ωB97X-D3(BJ) gives the first-order saddle point on the gas-phase ligand-exchange pathway from In(CH₃)₃ + GeH₄ to InH(CH₃)₂ + GeH₃CH₃ (singlet-state reaction) an interatomic distance R(Ge-C) of the incipient bond of 2.36 Å and a Mayer bond order (MBO) of the Ge–C bond being formed of 0.53.
r2SCAN gives a Zn atom (neighbours O at 1.94, 1.97, 1.99 and 2.02 Å; nearest metal Zn at 2.72 Å; 4.17 Å from the defect) at an O vacancy with one H 2.1 Å away (charge 0; as H on metal; the missing O was bonded to 1 Ga and 3 Zn; the metals nearest to the vacant site are Ga at 1.7 Å, Zn at 2.1 Å, Zn at 2.4 Å, Zn at 2.4 Å and Zn at 3.3 Å) in amorphous Ga-Zn oxide (Ga:Zn = 1:2) (remark: not checked against measurements; a learned potential made the glass; it may ionize in a larger cell; the isotropic part lacks core polarization; this form is never the stable one in HSE06) an a_iso(⁶⁷Zn) of 28.6 MHz, a smallest-magnitude ⁶⁷Zn A-tensor principal component of 27.5 MHz, an intermediate-magnitude principal value of the ⁶⁷Zn hyperfine tensor of 27.9 MHz and a principal ⁶⁷Zn hyperfine coupling constant of largest magnitude of 30.3 MHz.